First-principles data

- ReTe2 (space group No. 194): r2SCAN+rVV10 DOS near EF (about ±0.2 eV) 0.713 states/eV per atom
- Cs3KAuCl3 (space group P4/mmm): BEEF-vdW calculated VBM–CBM gap 3.05 eV